AlNi₂V (P4/mmm, no. 123), Cu-on-Ni substitution, sublattice concentration 1/16 / DFT (r2SCAN) / substitutional energy 0.75 eV
Hf2Ta3 (C2/m) / hybrid DFT (HSE06) / density of states within about 0.2 eV of the Fermi energy 0.888 states/eV per atom
SnTiHf₂S₈ (P2/m, no. 10) / rev-vdW-DF2 / E_form -1.32 eV atom⁻¹
SrPo (Fm-3m, no. 225) / RS-DDH / computed energy band gap 2.47 eV
TaLaSi₃, (11-20)-oriented slab, slab thickness of about 9 Å, indexed in the ordered cell, Si atoms nearest the surface replaced with Ga / DFT (r2SCAN) / density of states within about 0.2 eV of the Fermi energy 0.557 states/eV per atom
Ru6Pt (C2/m), (100) surface, 8.8 Å film / vdW-DF / density of states within about 0.2 eV of the Fermi energy 1.322 states/eV per atom
GaAl₅S₆ (Cm, no. 8) / HSE06+D3(BJ) / computed energy band gap 2.34 eV
Pd₃ScCa₂(101) surface (P4/mmm, no. 123), t_film = 9.6 Å / r2SCAN+SOC / density of states within about 0.2 eV of the Fermi energy 0.574 states/eV per atom
chalcopyrite ZnSiN₂ / WC / computed largest energy gap near the Fermi level 3.237 eV / computed E_gap (HOMO-LUMO) 3.237 eV
Ag₂Pt(100) surface (P2/m, no. 10), t_film = 13.8 Å / HISS (remark: doubtful: it includes the strain energy of another functional's geometry) / surface energy per unit area 1.00 J/m^2
AlAg₂(001) surface (C2/c, no. 15), t_film = 11.5 Å / DFT (r2SCAN) / density of states within about 0.2 eV of the Fermi energy 0.282 states/eV per atom
Co₉Nb₂Ta, (0001)-oriented slab, film thickness ~12 Å, plane indexed on the ordered lattice / DFT (r2SCAN) / density of states within about 0.2 eV of the Fermi energy 0.485 states/eV per atom / spin polarization near the Fermi level -47.30 % / largest on-site spin moment 1.334 μB